First-principles data

With r2SCAN meta-GGA, we obtain for LaYSb2O8 [I-4, No. 82] a bandgap (r2SCAN, SOC not included) of 3.33 eV.
With r2SCAN meta-GGA, we obtain for Rb6ZnBr8 [R-3, No. 148] a bandgap (r2SCAN, SOC not included) of 4.04 eV.
Calculations on KPO2NH [R-3] with r2SCAN meta-GGA yield a bandgap (r2SCAN, SOC not included) of 6.07 eV.
With r2SCAN meta-GGA, we obtain for NaSnVO5 [C2/c, No. 15] a bandgap (r2SCAN, SOC not included) of 2.63 eV.
With r2SCAN meta-GGA, we obtain for Rb2GeBr2F4 [I4/mmm, No. 139] a bandgap (r2SCAN, SOC not included) of 4.45 eV.
Calculations on TlP2IO8 [C2/m, No. 12] with r2SCAN meta-GGA yield a bandgap (r2SCAN, SOC not included) of 2.85 eV.
With r2SCAN meta-GGA, we obtain for RbKIn2I4 [P2/m, No. 10] a bandgap (r2SCAN, SOC not included) of 2.77 eV.
Calculations on CaCdSiO4 [Pnma, No. 62] with r2SCAN meta-GGA yield a bandgap (r2SCAN, SOC not included) of 3.15 eV.
Calculations on C14H14CdN2O5 [P-1] with r2SCAN meta-GGA yield a bandgap (r2SCAN, SOC not included) of 3.55 eV.
Calculations on Rb2CdSnBr6 [R-3] with r2SCAN meta-GGA yield a bandgap (r2SCAN, SOC not included) of 1.89 eV.
With r2SCAN meta-GGA, we obtain for Rb2Sc2HfS6 [C2/m, No. 12] a bandgap (r2SCAN, SOC not included) of 1.98 eV.
Calculations on TlCdGaF6 [Imma, No. 74] with r2SCAN meta-GGA yield a bandgap (r2SCAN, SOC not included) of 4.81 eV.